First-principles data

(011̄2)-oriented Rh3 Sc2 Zn1 surface (P3̄m1) by DFT-r2SCAN -> vacuum work function 4.07 eV
(1 1 1)-oriented Cu3Au-type Zr₃In surface by DFT-r2SCAN -> vacuum work function 4.11 eV
(1 1 3̄)-oriented Hf1 O1 Zr4 surface (C2/c) by DFT-r2SCAN -> vacuum work function 3.33 eV
(0 1 0)-oriented Ba2 Ge5 Pt3 surface (Ibam) by DFT-r2SCAN -> vacuum work function 3.49 eV
(1 1 1)-oriented Ni2 Pd1 Sc6 surface (Immm), spin polarisation off by DFT-r2SCAN -> vacuum work function 3.59 eV
(1 2 1)-oriented Be4 Co1 surface (I4/m), spin polarisation off by DFT-r2SCAN -> vacuum work function 5.16 eV
(1 0 0)-oriented Dy2 Ru1 Tb1 surface (Pnma) by DFT-r2SCAN -> vacuum work function 2.77 eV
(1 0 0)-oriented Ge1 Pt1 Zr1 surface (Pnma) by DFT-r2SCAN -> vacuum work function 3.01 eV
(2 2 1)-oriented Ta1 Tc1 surface (Pm3̄m) by DFT-r2SCAN -> vacuum work function 4.06 eV
(1 0 0)-oriented Cd1 Cu6 Fe2 S12 Sn3 surface (I4̄) by DFT-r2SCAN -> vacuum work function 5.31 eV
(0 4 1)-oriented Se5 Y1 surface (Cmcm) by r²SCAN+D4 -> vacuum work function 5.77 eV
(0 0 1)-oriented Al3 Tc4 surface (I4/mmm) by DFT-r2SCAN -> vacuum work function 2.78 eV